Relaxed structures from a DFT study of these cases:
- C on O's site with added H near the interface of amorphous HfO2 on amorphous InGaZnO4
- C on O's site near the interface of amorphous HfO2 on amorphous InGaZnO4

They can include metastable forms and reference structures, such as a clean host or a free molecule. Learned potentials proposed many of the starting structures, and made any amorphous part.

A periodic cell (CGa20Hf40In20O159Zn20, charge +6), relaxed in HSE06:
260
Lattice="11 0 0 0 11 0 0 0 26.3517" pbc="T T T"
O 7.903 1.023 0.001
O 8.728 6.925 0.047
O 6.013 8.358 0.187
O 5.317 0.01 0.42
O 4.477 5.845 0.644
O 3.337 8.161 0.821
In 9.49 2.344 0.878
Ga 1.341 4.195 0.9
Zn 5.294 1.944 1.024
C 9.194 7.216 1.162
O 10.429 7.612 1.256
Zn 6.266 6.798 1.396
O 7.766 9.758 1.589
O 0.873 10.131 1.636
In 1.959 0.972 1.849
In 4.91 9.457 1.819
In 9.819 9.974 1.75
O 6.969 5.064 1.878
O 1.553 5.6 1.97
Zn 7.334 0.544 2.123
O 1.02 2.846 2.156
O 8.48 7.156 2.22
O 3.765 2.029 2.265
O 6.697 2.312 2.398
In 3.457 6.508 2.452
O 9.388 0.946 2.573
O 9.275 3.683 2.712
Ga 0.449 6.886 2.69
O 3.269 10.393 2.716
O 5.262 7.643 2.864
Ga 8.468 5.321 2.974
Zn 5.875 3.88 3.126
O 1.808 7.877 3.191
O 5.907 10.695 3.385
Zn 3.02 3.167 3.602
O 4.269 4.731 3.62
Ga 1.76 9.665 3.571
Zn 4.318 0.722 3.738
O 10.266 5.972 3.733
In 0.108 3.872 3.831
O 10.144 9.299 3.801
O 1.222 0.517 3.992
Zn 8.201 2.391 3.966
In 10.228 0.34 4.643
O 7.74 5.972 4.57
In 9.125 7.732 4.744
O 1.853 4.05 4.83
O 3.58 6.894 4.906
In 5.698 7.308 4.857
Ga 6.866 10.368 4.89
O 6.735 3.322 4.99
O 7.279 8.632 5.076
O 8.189 0.672 5.211
O 10.198 2.599 5.184
O 3.699 1.769 5.25
O 2.329 9.573 5.357
In 3.528 4.981 5.697
Ga 7.198 4.808 5.965
In 2.043 0.587 6.12
Zn 5.369 2.139 6.106
Ga 2.993 8.092 6.16
O 5.916 0.116 6.277
O 5.631 5.718 6.28
O 0.03 10.663 6.48
O 9.889 7.521 6.615
O 4.784 8.452 6.707
Ga 10.661 3.05 6.949
Zn 0.359 8.756 6.995
Ga 7.759 0.995 7.12
O 8.294 4.881 7.42
O 1.81 7.432 7.355
O 0.042 4.763 7.473
Ga 4.897 10.134 7.486
O 1.015 1.893 7.58
O 6.494 2.279 7.653
O 3.272 4.556 7.654
Ga 9.719 6.069 7.694
O 3.162 10.705 7.721
O 9.215 2.162 7.759
Zn 5.573 6.985 7.818
O 8.494 10.559 7.993
Zn 1.695 5.625 8.215
In 10.407 0.384 8.447
O 7.242 7.278 8.711
O 0.607 9.54 8.881
In 7.819 3.45 8.969
O 5.819 10.426 9.001
Zn 2.031 2.26 9.177
O 4.545 6.427 9.324
In 7.598 9.203 9.275
Ga 2.4 10.005 9.3
Ga 4.205 4.537 9.357
O 10.291 6.666 9.391
Zn 5.512 1.391 9.473
O 3.951 2.678 9.532
O 3.681 8.9 9.977
O 6.13 4.473 10.061
Ga 10.912 8.348 10.147
O 2.405 5.433 10.161
O 2.157 0.48 10.291
O 7.205 1.931 10.27
O 10.108 0.915 10.395
O 8.998 3.975 10.647
In 6.378 6.601 10.583
Ga 3.192 7.161 10.603
O 9.284 9.047 10.622
Ga 9.638 5.692 10.837
O 1.387 2.763 10.961
O 1.433 7.94 11.101
O 6.508 8.789 11.087
Ga 4.937 9.841 11.106
O 5.05 0.66 11.29
In 8.356 0.682 11.389
Zn 0.651 0.624 11.57
In 3.405 1.841 11.572
Zn 6.827 3.382 11.709
Ga 1.727 4.407 11.673
O 8.202 6.457 11.656
O 4.596 6.744 11.921
O 10.996 5.184 11.956
O 3.553 3.923 12.105
In 9.863 3.262 12.514
In 8.61 8.475 12.571
O 0.302 9.966 12.591
O 4.223 9.389 12.751
O 7.953 2.193 12.905
Ga 4.513 5.204 12.891
Ga 1.073 8.345 12.98
O 8.171 10.544 13.061
O 10.79 1.587 13.219
O 6.261 4.563 13.209
O 2.686 1.038 13.341
O 2.025 6.696 13.448
O 10.413 7.488 13.369
Zn 5.532 8.211 13.403
O 1.226 3.938 13.607
Zn 7.826 5.86 13.754
O 7.25 7.67 13.858
Zn 10.271 10.74 13.965
O 9.394 4.62 14.069
Hf 0.248 5.737 14.134
Zn 3.306 10.326 14.101
Hf 1.453 2.132 14.449
Hf 7.487 1.002 14.639
O 4.279 5.468 14.722
O 1.894 8.857 14.741
O 5.713 2.276 15.056
Hf 3.036 7.107 15.224
Hf 5.75 4.248 15.348
O 4.753 8.178 15.261
O 9.006 10.915 15.463
O 0.703 0.339 15.551
O 6.112 10.859 15.674
O 8.486 2.4 15.766
O 1.68 5.66 15.829
O 2.904 2.593 15.852
O 7.367 5.297 15.851
O 0.157 2.822 15.969
O 10.24 6.032 15.958
O 3.411 10.703 16.043
Hf 9.243 4.29 16.255
Hf 4.551 1.267 16.456
Hf 10.059 1.191 16.614
Hf 5.872 9.065 16.643
Hf 1.418 9.75 16.648
O 7.613 8.229 16.788
O 2.502 7.84 17.117
O 10.905 8.306 17.107
O 5.428 4.257 17.298
Hf 0.665 6.434 17.41
Hf 1.795 3.338 17.463
O 10.919 4.332 17.711
O 5.185 7.382 17.842
O 10.502 10.632 17.887
O 5.903 1.414 17.999
Hf 6.783 6.066 17.994
Hf 9.107 8.872 17.972
O 8.361 4.62 18.09
O 3.543 2.244 18.23
O 9.437 2.046 18.372
O 2.324 10.217 18.352
O 2.159 5.134 18.549
O 5.183 9.864 18.5
O 8.043 10.479 18.59
O 1.12 1.933 18.666
Hf 3.654 8.439 18.903
Hf 5.322 3.151 19.033
O 8.166 7.264 19.02
O 10.625 6.125 19.304
Hf 9.831 3.876 19.369
Hf 2.623 0.847 19.592
O 5.915 5.227 19.614
O 1.768 7.717 19.623
Hf 6.365 0.182 19.671
Hf 9.69 0.471 19.671
O 10.058 8.879 19.989
O 6.936 2.478 20.127
Hf 1.382 5.724 20.316
O 4.629 1.198 20.353
O 4.352 7.544 20.64
O 3.007 9.871 20.581
O 0.48 0.144 20.711
O 4.201 3.729 20.652
O 0.517 3.978 20.724
Hf 9.271 7.019 20.673
O 9.66 2.266 20.873
O 8.835 4.961 20.868
Hf 0.992 9.062 20.896
O 8.176 0.056 20.988
Hf 4.693 5.554 21.323
O 2.345 1.931 21.365
O 5.988 9.903 21.443
Hf 7.604 3.527 21.675
O 0.205 7.061 21.722
Hf 0.458 2.236 21.842
O 2.616 5.848 21.901
O 7.853 7.861 21.895
Hf 4.181 9.209 22.136
Hf 4.215 2.238 22.204
O 6.518 5.238 22.195
Hf 7.75 9.903 22.531
O 2.147 8.623 22.579
O 4.078 0.132 22.87
O 6.265 2.361 22.853
O 4.265 4.233 23.062
O 9.808 9.248 23.097
O 8.706 3.209 23.344
Hf 1.657 6.862 23.346
O 5.049 7.654 23.33
Hf 6.905 6.783 23.426
O 0.788 0.897 23.488
O 0.474 3.431 23.573
O 8.687 0.462 23.762
O 8.719 6.08 23.972
O 3.421 2.151 24.232
O 6.301 0.056 24.405
O 7.617 8.586 24.364
Hf 10.438 10.749 24.426
Hf 7.436 1.968 24.528
Hf 9.901 4.464 24.483
O 0.089 6.25 24.496
Hf 9.725 7.862 24.635
O 3.032 6.181 24.686
Hf 4.25 0.254 24.857
O 0.586 8.896 24.874
O 3.698 9.327 24.885
Hf 1.401 2.187 25.002
Hf 4.183 4.309 24.997
O 5.902 5.762 24.992
Hf 4.439 7.409 25.505
O 5.672 2.975 25.714
O 8.43 3.571 25.767
O 10.831 1.173 25.931
O 9.38 9.604 25.897
Hf 7.267 9.971 25.947
O 2.455 0.558 26.086
O 2.56 3.618 26.058
O 10.917 3.794 26.17
Zn 6.85 4.539 26.341
In 1.955 9.41 26.307

A periodic cell (CGa20Hf40In20O159Zn20, charge +5, net moment 1 μB), relaxed in HSE06:
260
Lattice="11 0 0 0 11 0 0 0 26.3517" pbc="T T T"
O 7.868 1.026 0.013
Zn 6.843 4.63 -0.002
O 8.784 6.847 0.072
O 5.994 8.369 0.173
O 5.275 0.005 0.424
O 4.346 5.681 0.49
O 3.359 8.114 0.811
In 9.477 2.311 0.89
Ga 1.31 4.145 0.907
Zn 5.299 1.941 1.024
C 9.37 6.925 1.23
O 10.54 7.608 1.265
Zn 6.687 7.112 1.489
O 7.709 9.746 1.586
O 0.868 10.087 1.649
In 4.874 9.45 1.82
In 9.791 9.811 1.76
In 1.941 0.922 1.863
O 6.985 5.179 1.859
O 1.614 5.508 2.002
Zn 7.345 0.542 2.141
O 3.748 1.989 2.249
O 0.986 2.79 2.154
In 3.541 6.436 2.344
O 8.547 7.268 2.29
O 6.699 2.326 2.389
O 9.385 0.867 2.557
O 9.274 3.646 2.721
Ga 0.526 6.837 2.66
O 5.301 7.612 2.817
O 3.255 10.346 2.776
Ga 8.577 5.362 2.874
Zn 5.954 3.952 3.087
O 1.891 7.822 3.173
O 5.903 10.691 3.39
Zn 3.05 3.164 3.563
O 4.304 4.724 3.585
Ga 1.706 9.599 3.58
Zn 4.311 0.71 3.737
In 0.134 3.865 3.831
O 10.348 5.943 3.752
O 10.229 9.284 3.828
O 1.238 0.498 4.004
Zn 8.196 2.409 3.965
O 7.792 5.94 4.53
In 10.228 0.349 4.604
In 9.161 7.697 4.698
O 1.898 4.009 4.824
In 5.73 7.29 4.819
O 3.629 6.884 4.921
Ga 6.877 10.357 4.885
O 6.734 3.32 4.995
O 7.309 8.62 5.038
O 8.19 0.678 5.198
O 10.217 2.598 5.184
O 3.712 1.741 5.26
O 2.164 9.482 5.418
In 3.564 4.965 5.67
Ga 7.245 4.815 5.934
In 2.028 0.581 6.102
Zn 5.384 2.144 6.092
Ga 3.014 8.059 6.17
O 5.946 0.111 6.285
O 5.674 5.718 6.264
O 10.997 10.711 6.473
O 9.933 7.526 6.582
O 4.797 8.47 6.695
Ga 10.678 3.042 6.943
Zn 0.415 8.782 6.906
Ga 7.764 1 7.104
O 8.325 4.893 7.408
O 1.843 7.415 7.389
O 0.074 4.754 7.462
Ga 4.906 10.143 7.485
O 1.031 1.896 7.587
O 3.313 4.544 7.635
O 6.498 2.279 7.656
Ga 9.765 6.073 7.658
O 3.166 10.707 7.698
O 9.22 2.17 7.753
Zn 5.586 6.988 7.79
O 8.487 10.573 8.001
Zn 1.729 5.61 8.195
In 10.408 0.383 8.435
O 7.239 7.293 8.705
O 0.62 9.54 8.846
In 7.832 3.458 8.952
O 5.809 10.432 9.014
Zn 2.048 2.259 9.175
Ga 4.228 4.54 9.338
O 4.554 6.436 9.303
In 7.603 9.212 9.273
Ga 2.404 10.007 9.279
O 10.297 6.66 9.371
Zn 5.525 1.401 9.47
O 3.963 2.685 9.543
O 6.141 4.483 10.049
O 3.685 8.906 9.97
Ga 10.924 8.341 10.101
O 2.425 5.424 10.155
O 2.175 0.478 10.286
O 7.216 1.947 10.268
O 10.119 0.913 10.386
O 9.003 3.976 10.646
In 6.381 6.613 10.569
Ga 3.197 7.163 10.58
O 9.302 9.041 10.606
Ga 9.644 5.695 10.82
O 1.399 2.762 10.963
O 1.434 7.939 11.082
O 6.517 8.799 11.086
Ga 4.942 9.852 11.092
O 5.066 0.67 11.296
In 8.367 0.697 11.385
Zn 0.663 0.63 11.559
In 3.417 1.847 11.575
O 8.209 6.46 11.64
Zn 6.843 3.398 11.701
Ga 1.735 4.411 11.669
O 0.003 5.193 11.945
O 4.6 6.747 11.905
O 3.549 3.924 12.128
In 9.876 3.275 12.517
In 8.618 8.479 12.554
O 0.321 9.98 12.591
O 4.228 9.399 12.74
O 7.963 2.204 12.904
Ga 4.519 5.215 12.887
Ga 1.077 8.35 12.962
O 8.185 10.551 13.052
O 10.799 1.595 13.213
O 6.263 4.568 13.207
O 2.697 1.049 13.346
O 2.026 6.706 13.442
O 10.417 7.499 13.364
Zn 5.537 8.224 13.397
O 1.216 3.947 13.608
Zn 7.824 5.864 13.746
O 7.254 7.672 13.836
Zn 10.276 10.75 13.957
O 9.394 4.636 14.065
Hf 0.248 5.75 14.136
Zn 3.313 10.332 14.1
Hf 1.457 2.14 14.45
Hf 7.49 1.019 14.638
O 4.281 5.485 14.718
O 1.899 8.868 14.734
O 5.716 2.294 15.058
Hf 3.038 7.124 15.219
O 4.756 8.194 15.253
Hf 5.745 4.263 15.358
O 9.014 10.94 15.453
O 0.708 0.352 15.552
O 6.109 10.88 15.667
O 8.487 2.417 15.766
O 1.678 5.679 15.827
O 2.905 2.61 15.853
O 7.361 5.304 15.854
O 0.16 2.833 15.965
O 10.239 6.045 15.959
O 3.418 10.713 16.043
Hf 9.236 4.308 16.259
Hf 4.55 1.283 16.459
Hf 10.062 1.208 16.617
Hf 5.868 9.087 16.643
Hf 1.419 9.759 16.644
O 7.635 8.327 16.735
O 2.511 7.852 17.112
O 10.91 8.318 17.106
O 5.42 4.249 17.31
Hf 0.667 6.446 17.418
Hf 1.785 3.347 17.467
O 10.908 4.339 17.709
O 5.202 7.386 17.835
O 10.488 10.643 17.882
O 5.882 1.417 18.009
Hf 6.749 6.033 18.037
Hf 9.1 8.893 17.958
O 8.35 4.616 18.092
O 3.525 2.254 18.237
O 2.311 10.23 18.348
O 9.427 2.054 18.373
O 5.178 9.866 18.507
O 2.144 5.141 18.553
O 8.033 10.495 18.605
O 1.105 1.939 18.658
Hf 3.654 8.441 18.908
O 8.152 7.272 18.989
Hf 5.293 3.144 19.063
O 10.61 6.128 19.297
Hf 9.822 3.882 19.375
Hf 2.608 0.853 19.602
O 5.892 5.212 19.638
O 1.75 7.719 19.599
Hf 6.351 0.185 19.694
Hf 9.673 0.477 19.673
O 10.04 8.89 19.984
O 6.919 2.47 20.133
Hf 1.364 5.736 20.329
O 4.611 1.213 20.359
O 4.327 7.531 20.631
O 3.008 9.868 20.564
O 0.474 0.146 20.694
O 4.174 3.736 20.685
O 0.504 3.984 20.727
Hf 9.254 7.03 20.661
O 9.647 2.271 20.874
O 8.813 4.966 20.859
Hf 0.98 9.066 20.875
O 8.168 0.061 21.003
O 2.325 1.933 21.373
Hf 4.646 5.553 21.387
O 5.972 9.906 21.445
Hf 7.584 3.527 21.682
O 0.184 7.074 21.699
Hf 0.439 2.237 21.853
O 2.579 5.872 21.919
O 7.831 7.869 21.867
Hf 4.159 9.205 22.143
Hf 4.191 2.248 22.243
O 6.499 5.224 22.199
Hf 7.745 9.896 22.54
O 2.114 8.653 22.559
O 4.057 0.12 22.867
O 6.241 2.363 22.852
O 4.238 4.239 23.108
O 9.769 9.22 23.124
O 5.023 7.614 23.282
O 8.677 3.204 23.352
Hf 6.9 6.786 23.405
Hf 1.608 6.905 23.372
O 0.749 0.872 23.474
O 0.435 3.409 23.582
O 8.651 0.445 23.792
O 8.706 6.075 23.942
O 3.385 2.112 24.239
O 6.26 0.074 24.42
O 7.579 8.582 24.365
Hf 10.408 10.713 24.423
Hf 7.395 1.986 24.549
Hf 9.866 4.454 24.506
O 0.063 6.223 24.504
O 2.994 6.213 24.649
Hf 9.687 7.817 24.718
Hf 4.208 0.223 24.865
O 0.575 8.836 24.869
O 3.682 9.287 24.869
Hf 1.359 2.151 25.003
O 5.922 5.802 24.981
Hf 4.143 4.313 25.077
Hf 4.455 7.359 25.495
O 5.662 2.995 25.721
O 8.394 3.569 25.779
O 10.8 1.143 25.923
O 9.359 9.598 25.912
Hf 7.248 9.991 25.941
O 2.416 0.505 26.086
O 2.518 3.561 26.06
O 10.894 3.751 26.171
In 1.934 9.347 26.319

A periodic cell (CGa20Hf40In20O159Zn20, charge +4), relaxed in HSE06:
260
Lattice="11 0 0 0 11 0 0 0 26.3517" pbc="T T T"
O 7.864 1.025 0.045
Zn 6.899 4.749 0.042
In 1.889 9.28 0.019
O 6.026 8.37 0.166
O 5.186 0.042 0.442
O 4.342 5.649 0.471
O 3.373 8.085 0.82
Ga 1.339 4.091 0.926
In 9.521 2.315 0.968
C 9.717 6.328 0.966
O 10.822 7.007 1.008
Zn 5.206 1.993 1.054
O 7.557 9.796 1.583
O 0.713 9.989 1.631
Zn 6.976 7.489 1.715
O 7.063 5.412 1.847
In 4.822 9.486 1.827
In 1.823 0.862 1.875
In 9.63 9.593 1.899
O 0.753 2.688 2.04
Zn 7.29 0.62 2.126
O 3.619 1.98 2.23
O 1.77 5.301 2.16
O 6.623 2.407 2.369
In 3.63 6.428 2.353
O 9.305 0.798 2.603
Ga 8.798 5.525 2.635
O 8.715 7.659 2.59
O 9.231 3.646 2.735
Ga 0.629 6.671 2.686
O 5.326 7.684 2.832
O 3.131 10.306 2.765
Zn 6.124 4.138 3.066
O 1.9 7.792 3.125
O 5.833 10.747 3.407
Zn 3.147 3.199 3.575
O 4.399 4.747 3.6
Ga 1.52 9.546 3.603
Zn 4.181 0.679 3.726
In 0.148 3.805 3.822
O 10.427 5.865 3.788
O 10.441 9.328 3.938
O 1.216 0.547 4.013
Zn 8.163 2.456 3.956
O 7.774 5.965 4.495
In 10.2 0.401 4.613
In 9.142 7.719 4.667
O 1.938 3.981 4.812
In 5.798 7.283 4.812
O 3.664 6.901 4.911
Ga 6.824 10.403 4.89
O 6.736 3.337 5.02
O 7.3 8.689 5.119
O 8.157 0.714 5.215
O 10.227 2.603 5.212
O 3.707 1.737 5.269
O 2.094 9.466 5.429
In 3.593 4.984 5.666
Ga 7.279 4.857 5.902
In 2.006 0.607 6.092
Zn 5.396 2.17 6.064
Ga 3.019 8.07 6.149
O 5.928 0.148 6.317
O 5.685 5.729 6.284
O 10.979 10.763 6.489
O 9.94 7.549 6.552
O 4.779 8.499 6.711
Zn 0.426 8.814 6.847
Ga 10.677 3.064 6.96
Ga 7.749 1.028 7.107
O 8.336 4.921 7.403
O 1.853 7.425 7.382
O 0.083 4.774 7.468
Ga 4.886 10.167 7.493
O 1.029 1.924 7.607
O 3.32 4.556 7.631
Ga 9.777 6.1 7.63
O 6.48 2.3 7.677
O 3.145 10.732 7.692
O 9.212 2.197 7.766
Zn 5.577 7.014 7.78
O 8.468 10.616 8.034
Zn 1.74 5.63 8.176
In 10.401 0.407 8.439
O 7.227 7.316 8.708
O 0.612 9.554 8.834
In 7.824 3.486 8.937
O 5.779 10.442 9.037
Zn 2.049 2.277 9.182
Ga 4.23 4.56 9.326
O 4.55 6.457 9.303
In 7.592 9.231 9.27
Ga 2.39 10.024 9.267
O 10.286 6.678 9.361
Zn 5.527 1.428 9.464
O 3.96 2.708 9.557
O 6.137 4.505 10.048
O 3.667 8.924 9.972
Ga 10.917 8.352 10.079
O 2.426 5.436 10.156
O 2.18 0.49 10.291
O 7.216 1.974 10.272
O 10.12 0.931 10.396
O 8.995 3.992 10.646
In 6.376 6.632 10.562
Ga 3.191 7.178 10.572
O 9.299 9.056 10.603
Ga 9.641 5.709 10.808
O 1.393 2.775 10.973
O 1.419 7.944 11.075
O 6.514 8.815 11.092
Ga 4.939 9.878 11.073
O 5.074 0.696 11.304
In 8.36 0.712 11.378
Zn 0.667 0.639 11.559
In 3.419 1.863 11.578
O 8.206 6.471 11.637
Zn 6.852 3.415 11.695
Ga 1.733 4.429 11.667
O 10.998 5.21 11.94
O 4.596 6.761 11.907
O 3.537 3.935 12.151
In 9.882 3.286 12.507
In 8.609 8.489 12.544
O 0.325 9.992 12.593
O 4.228 9.421 12.728
O 7.966 2.215 12.906
Ga 4.521 5.227 12.884
Ga 1.07 8.355 12.951
O 8.181 10.562 13.046
O 10.796 1.603 13.216
O 6.263 4.576 13.206
O 2.694 1.06 13.346
O 2.02 6.712 13.435
O 10.41 7.512 13.368
Zn 5.534 8.24 13.379
O 1.198 3.955 13.611
Zn 7.821 5.873 13.741
O 7.248 7.681 13.832
Zn 10.271 10.758 13.951
O 9.389 4.643 14.063
Hf 0.24 5.762 14.135
Zn 3.31 10.34 14.092
Hf 1.452 2.149 14.448
Hf 7.488 1.026 14.631
O 4.281 5.492 14.718
O 1.899 8.874 14.728
O 5.712 2.296 15.052
Hf 3.037 7.132 15.21
O 4.754 8.203 15.241
Hf 5.741 4.265 15.357
O 9.011 10.946 15.446
O 0.707 0.355 15.553
O 6.109 10.884 15.663
O 8.483 2.418 15.767
O 1.673 5.69 15.818
O 2.9 2.615 15.854
O 7.356 5.306 15.856
O 0.153 2.832 15.964
O 10.235 6.046 15.962
O 3.417 10.719 16.037
Hf 9.236 4.307 16.258
Hf 4.55 1.286 16.458
Hf 10.059 1.205 16.615
Hf 5.871 9.086 16.636
Hf 1.419 9.76 16.64
O 7.645 8.345 16.723
O 2.517 7.852 17.103
O 10.914 8.315 17.105
O 5.416 4.228 17.308
Hf 0.672 6.444 17.418
Hf 1.78 3.337 17.473
O 10.906 4.333 17.707
O 5.21 7.376 17.82
O 10.485 10.636 17.875
O 5.878 1.407 18.009
Hf 6.744 6.016 18.042
Hf 9.102 8.885 17.961
O 8.347 4.601 18.088
O 3.52 2.246 18.24
O 2.312 10.227 18.34
O 9.424 2.043 18.375
O 2.143 5.135 18.547
O 5.184 9.854 18.502
O 8.035 10.487 18.616
O 1.101 1.926 18.654
Hf 3.659 8.43 18.905
O 8.152 7.256 18.979
Hf 5.288 3.128 19.072
O 10.604 6.117 19.291
Hf 9.819 3.872 19.377
Hf 2.607 0.839 19.608
O 5.879 5.194 19.631
O 1.747 7.708 19.58
Hf 6.353 0.178 19.703
Hf 9.677 0.467 19.672
O 10.036 8.88 19.978
O 6.915 2.449 20.139
Hf 1.358 5.728 20.327
O 4.607 1.198 20.359
O 3.015 9.852 20.55
O 4.325 7.507 20.614
O 0.481 0.131 20.682
O 4.173 3.714 20.695
O 0.505 3.971 20.714
Hf 9.254 7.011 20.661
O 9.644 2.262 20.878
O 8.805 4.947 20.853
Hf 0.979 9.049 20.869
O 8.18 0.065 21.013
O 2.321 1.914 21.379
Hf 4.642 5.53 21.393
O 5.978 9.904 21.436
Hf 7.586 3.493 21.702
O 0.192 7.079 21.675
O 7.829 7.871 21.839
Hf 0.436 2.219 21.859
O 2.581 5.849 21.911
Hf 4.164 9.2 22.14
O 6.497 5.2 22.189
Hf 4.19 2.227 22.268
O 2.122 8.646 22.545
Hf 7.763 9.878 22.534
O 4.05 0.095 22.873
O 6.237 2.349 22.858
O 4.236 4.218 23.123
O 9.777 9.236 23.108
O 5.023 7.605 23.257
O 8.665 3.169 23.379
Hf 6.897 6.776 23.385
Hf 1.65 6.895 23.374
O 0.687 0.857 23.484
O 0.423 3.4 23.561
O 8.732 6.072 23.823
O 8.592 0.372 23.884
O 3.341 2.071 24.232
O 7.58 8.561 24.344
O 0.078 6.218 24.424
O 6.197 0.104 24.47
Hf 9.854 4.457 24.5
Hf 10.389 10.707 24.496
Hf 7.359 2.007 24.618
O 3.02 6.21 24.649
Hf 9.708 7.806 24.649
Hf 4.144 0.193 24.895
O 0.564 8.838 24.859
O 3.66 9.249 24.885
Hf 1.328 2.163 25.008
O 5.952 5.811 24.97
Hf 4.156 4.317 25.105
Hf 4.497 7.356 25.526
O 5.671 3.012 25.729
O 8.404 3.577 25.812
O 10.748 1.173 25.92
Hf 7.237 10.014 25.917
O 9.332 9.478 25.971
O 2.329 0.456 26.089
O 2.554 3.508 26.083
O 10.961 3.792 26.107
O 8.995 6.521 26.292
